{"formula": "TaSi2", "sg": "P3212", "case": "Ge substituting for Si, 1 in 18", "xc": "GGA-PBEsol", "ΔE_sub [eV]": 0.47}